crystal & space group & method & result & experiment \\
\hline
PtPdS4Cl4 & P-1, no. 2 & rev-vdW-DF2 & Voigt–Reuss–Hill shear modulus 21.12 GPa; E_Hill 53.16 GPa; highest Γ-point phonon frequency of the simulation cell 431.2 1/cm; excess enthalpy over a mechanical mixture of C2/m PtS2Cl2 and C2/m PdS2Cl2 -0.301 meV per atom; VRH Poisson's ratio 0.259 & - \\
NiAs-type MgSe & - & DFT (LDA) & Voigt–Reuss–Hill shear modulus 37.40 GPa; E_Hill 95.10 GPa; elastic tensor component C11 120.5 GPa; elastic tensor component C12 51.82 GPa; elastic tensor component C13 32.18 GPa & - \\
La3Si2N3O4 & I-4m2, no. 119 & DFT-PBEsol & Voigt–Reuss–Hill shear modulus 108.8 GPa; E_Hill 275.5 GPa; elastic tensor component C11 325.9 GPa; elastic tensor component C12 177.9 GPa; elastic tensor component C13 143.3 GPa & - \\
PtRhNb6 & Pm-3, no. 200 & PET-OMAD-S (machine-learned potential) & Voigt–Reuss–Hill shear modulus 74.69 GPa; E_Hill 198.2 GPa; highest Γ-point phonon frequency of the simulation cell 263.9 1/cm; excess enthalpy over a mechanical mixture of Pm-3n Nb3Pt and Pm-3n Nb3Rh 1.138 meV per atom; VRH Poisson's ratio 0.326; longitudinal wave speed cL in a polycrystal 5.236 km s⁻¹ & - \\
GaAgHf & Amm2, no. 38 & PET-OMat-S (machine-learned potential) & Voigt–Reuss–Hill shear modulus 53.62 GPa; E_Hill 139.4 GPa; highest Γ-point phonon frequency of the simulation cell 211.4 1/cm; VRH Poisson's ratio 0.300; longitudinal wave speed cL in a polycrystal 4.166 km s⁻¹; polycrystalline transverse sound velocity 2.226 km s⁻¹ & - \\
Si2SeS3 & C2, no. 5 & PET-OMAD-S (machine-learned potential) & Voigt–Reuss–Hill shear modulus 18.53 GPa; E_Hill 45.05 GPa; highest Γ-point phonon frequency of the simulation cell 530.0 1/cm; excess enthalpy over a mechanical mixture of I-42d SiS2 and I-42d SiSe2 5.122 meV per atom; VRH Poisson's ratio 0.216; longitudinal wave speed cL in a polycrystal 4.263 km s⁻¹ & - \\
Nb2AlTiO8 & C222, no. 21 & DFT-HSE06 & Voigt–Reuss–Hill shear modulus 60.09 GPa; E_Hill 163.8 GPa; VRH Poisson's ratio 0.363; longitudinal wave speed cL in a polycrystal 7.803 km s⁻¹; polycrystalline transverse sound velocity 3.621 km s⁻¹; Debye temperature ΘD from the average sound velocity 534.3 K & - \\
ZrNbCN & Pmm2, no. 25 & PET-OMat-S (machine-learned potential) & Voigt–Reuss–Hill shear modulus 130.2 GPa; E_Hill 331.5 GPa; VRH Poisson's ratio 0.273; longitudinal wave speed cL in a polycrystal 7.509 km s⁻¹; polycrystalline transverse sound velocity 4.197 km s⁻¹; Debye temperature ΘD from the average sound velocity 611.0 K & - \\
Ti3GeN2 & P63/mmc, no. 194 & PET-MAD-S 1.6 (machine-learned potential) & Voigt–Reuss–Hill shear modulus 111.3 GPa; E_Hill 278.3 GPa; elastic tensor component C11 305.6 GPa; elastic tensor component C12 104.8 GPa; elastic tensor component C13 131.3 GPa; elastic tensor component C33 328.4 GPa & - \\
Sn2ZnFeO6 & R3, no. 146 & SevenNet-l3i5 (machine-learned potential) & Voigt–Reuss–Hill shear modulus 27.36 GPa; E_Hill 76.67 GPa; elastic tensor component C11 232.0 GPa; elastic tensor component C12 125.1 GPa; elastic tensor component C13 80.18 GPa; elastic tensor component C33 162.8 GPa & - \\
SnAg3 & Pm-3m, no. 221 & PET-OMAD-S (machine-learned potential) & Voigt–Reuss–Hill shear modulus 22.99 GPa; E_Hill 64.45 GPa; elastic tensor component C11 131.4 GPa; elastic tensor component C12 98.08 GPa; elastic tensor component C44 28.50 GPa; highest Γ-point phonon frequency of the simulation cell 171.3 1/cm & SnAg3 (Pmmn): Young's modulus 78.9 GPa (nanoindentation) \\
Zn2Cd2TeS3 & Cm, no. 8 & DFT-PBEsol & Voigt–Reuss–Hill shear modulus 22.22 GPa; E_Hill 59.42 GPa; VRH Poisson's ratio 0.337; longitudinal wave speed cL in a polycrystal 4.233 km s⁻¹; polycrystalline transverse sound velocity 2.100 km s⁻¹ & - \\
In4CdSb4Se & R3m, no. 160 & SevenNet-l3i5 (machine-learned potential) & Voigt–Reuss–Hill shear modulus 12.30 GPa; E_Hill 33.36 GPa; elastic tensor component C11 56.52 GPa; elastic tensor component C12 30.66 GPa; elastic tensor component C13 28.35 GPa; elastic tensor component C33 60.05 GPa & - \\
Ti3NbCN3 & Pmm2 & SevenNet-l3i5 (machine-learned potential) & Voigt–Reuss–Hill shear modulus 150.8 GPa; E_Hill 386.6 GPa; VRH Poisson's ratio 0.281; longitudinal wave speed cL in a polycrystal 9.120 km s⁻¹; polycrystalline transverse sound velocity 5.031 km s⁻¹; Debye temperature ΘD from the average sound velocity 771.7 K & - \\
TeSe5 & C2, no. 5 & DFT-PBEsol & Voigt–Reuss–Hill shear modulus 19.19 GPa; E_Hill 47.51 GPa; highest Γ-point phonon frequency of the simulation cell 205.3 1/cm; mixing energy relative to Te and Se in the P3121 structure -3.373 meV per atom; VRH Poisson's ratio 0.238; longitudinal wave speed cL in a polycrystal 3.130 km s⁻¹ & - \\
GaCa3N3 & P4/mmm, no. 123 & PET-MAD-S 1.6 (machine-learned potential) & Voigt–Reuss–Hill shear modulus 38.30 GPa; E_Hill 98.54 GPa; elastic tensor component C11 138.3 GPa; elastic tensor component C12 35.59 GPa; elastic tensor component C13 47.51 GPa; elastic tensor component C33 156.9 GPa & - \\
LiY2O3H & Immm & MACE-MPA-0 (machine-learned potential) & Voigt–Reuss–Hill shear modulus 90.87 GPa; E_Hill 223.0 GPa; VRH Poisson's ratio 0.227; longitudinal wave speed cL in a polycrystal 7.046 km s⁻¹; polycrystalline transverse sound velocity 4.187 km s⁻¹; Debye temperature ΘD from the average sound velocity 626.4 K & - \\
MgBaS2O8 & R-3, no. 148 & SevenNet-0+D3(BJ) (machine-learned potential) & Voigt–Reuss–Hill shear modulus 34.95 GPa; E_Hill 86.74 GPa; elastic tensor component C11 114.9 GPa; elastic tensor component C12 31.96 GPa; elastic tensor component C13 37.84 GPa; elastic tensor component C33 68.98 GPa & - \\
NiPt2Co & P2/m, no. 10 & EAM (force field) & Voigt–Reuss–Hill shear modulus 62.40 GPa; E_Hill 171.2 GPa; VRH Poisson's ratio 0.371; longitudinal wave speed cL in a polycrystal 4.302 km s⁻¹; polycrystalline transverse sound velocity 1.946 km s⁻¹; Debye temperature ΘD from the average sound velocity 279.3 K & - \\
Sn2YCa & Amm2, no. 38 & PET-OMAD-S (machine-learned potential) & Voigt–Reuss–Hill shear modulus 24.20 GPa; E_Hill 62.95 GPa; VRH Poisson's ratio 0.301; longitudinal wave speed cL in a polycrystal 3.924 km s⁻¹; polycrystalline transverse sound velocity 2.095 km s⁻¹; Debye temperature ΘD from the average sound velocity 230.6 K & - \\
Sn3Si2Ge & Imm2, no. 44 & GFN1-xTB (tight binding) & Voigt–Reuss–Hill shear modulus 20.48 GPa; E_Hill 55.64 GPa; VRH Poisson's ratio 0.358; empirically estimated Vickers hardness 3.093 GPa; longitudinal wave speed cL in a polycrystal 4.355 km s⁻¹; polycrystalline transverse sound velocity 2.047 km s⁻¹ & - \\
Al4BP5 & R3m, no. 160 & SevenNet-0 (machine-learned potential) & Voigt–Reuss–Hill shear modulus 35.64 GPa; E_Hill 94.27 GPa; elastic tensor component C11 130.4 GPa; elastic tensor component C12 61.97 GPa; elastic tensor component C13 59.56 GPa; elastic tensor component C33 181.3 GPa & - \\
Zn2CdMg & I4/mmm, no. 139 & PET-MAD-S 1.6 (machine-learned potential) & Voigt–Reuss–Hill shear modulus 13.71 GPa; E_Hill 38.27 GPa; elastic tensor component C11 95.91 GPa; elastic tensor component C12 43.24 GPa; elastic tensor component C13 52.87 GPa; elastic tensor component C33 67.15 GPa & - \\
GaV4Ge & P4/mmm, no. 123 & SevenNet-l3i5 (machine-learned potential) & Voigt–Reuss–Hill shear modulus 47.24 GPa; E_Hill 125.9 GPa; elastic tensor component C11 187.1 GPa; elastic tensor component C12 142.7 GPa; elastic tensor component C13 84.05 GPa; elastic tensor component C33 159.6 GPa & - \\
Ca4SrO5 & C2/m, no. 12 & rigid-ion Morse (force field) & Voigt–Reuss–Hill shear modulus 59.34 GPa; E_Hill 150.4 GPa; VRH Poisson's ratio 0.268; longitudinal wave speed cL in a polycrystal 6.993 km s⁻¹; polycrystalline transverse sound velocity 3.939 km s⁻¹; Debye temperature ΘD from the average sound velocity 538.3 K & - \\
InAl3Se4 & P63mc & PET-MAD-S 1.6+D3(BJ) (machine-learned potential) & Voigt–Reuss–Hill shear modulus 17.56 GPa; E_Hill 44.20 GPa; elastic tensor component C11 92.22 GPa; elastic tensor component C12 27.43 GPa; elastic tensor component C13 10.41 GPa; elastic tensor component C33 33.49 GPa & - \\
CdRbSbBr3Cl3 & P1, no. 1 & DFT-PBEsol & Voigt–Reuss–Hill shear modulus 4.42 GPa; E_Hill 11.86 GPa; highest Γ-point phonon frequency of the simulation cell 225.6 1/cm; excess enthalpy over a mechanical mixture of P312 RbCdSbCl6 and P312 RbCdSbBr6 -0.291 meV per atom; VRH Poisson's ratio 0.341; longitudinal wave speed cL in a polycrystal 2.274 km s⁻¹ & - \\
Hg3SSeTe & Imm2, no. 44 & Stillinger-Weber (force field) & Voigt–Reuss–Hill shear modulus 17.11 GPa; E_Hill 46.17 GPa; VRH Poisson's ratio 0.350; longitudinal wave speed cL in a polycrystal 3.025 km s⁻¹; polycrystalline transverse sound velocity 1.455 km s⁻¹; Debye temperature ΘD from the average sound velocity 158.9 K & - \\
LuSr2AsO6 & Fm-3m, no. 225 & DFT-PBEsol & Voigt–Reuss–Hill shear modulus 90.88 GPa; E_Hill 229.5 GPa; elastic tensor component C11 320.5 GPa; elastic tensor component C12 81.81 GPa; elastic tensor component C44 75.65 GPa; highest Γ-point phonon frequency of the simulation cell 803.7 1/cm & - \\
Mg5CaSe6 & Cm, no. 8 & DFT-PBEsol & Voigt–Reuss–Hill shear modulus 11.62 GPa; E_Hill 32.07 GPa; highest Γ-point phonon frequency of the simulation cell 292.1 1/cm; excess enthalpy over a mechanical mixture of F-43m MgSe and F-43m CaSe 12.97 meV per atom; VRH Poisson's ratio 0.380; longitudinal wave speed cL in a polycrystal 4.332 km s⁻¹ & - \\
W4TaHf & Cmmm, no. 65 & PET-OMAD-S (machine-learned potential) & Voigt–Reuss–Hill shear modulus 86.04 GPa; E_Hill 228.6 GPa; VRH Poisson's ratio 0.329; longitudinal wave speed cL in a polycrystal 4.311 km s⁻¹; polycrystalline transverse sound velocity 2.178 km s⁻¹; Debye temperature ΘD from the average sound velocity 284.4 K & - \\
PdYLiSi & F-43m, no. 216 & PET-OMat-S (machine-learned potential) & Voigt–Reuss–Hill shear modulus 36.79 GPa; E_Hill 97.85 GPa; elastic tensor component C11 136.3 GPa; elastic tensor component C12 75.62 GPa; elastic tensor component C44 41.83 GPa; VRH Poisson's ratio 0.330 & - \\